DFT results

DFT (r2SCAN) run on γ-HMnO2 in P21/c, at 16 GPa finished: total magnetic moment per atom = 0.00 μB/atom
WC run on InGaN2 in P-4m2 finished: isotropic shear modulus μ (Hill approximation) = 65.33 GPa, Young's modulus (Voigt–Reuss–Hill average) = 171.0 GPa, elastic tensor component C11 = 261.8 GPa, elastic tensor component C12 = 58.80 GPa, elastic tensor component C13 = 124.1 GPa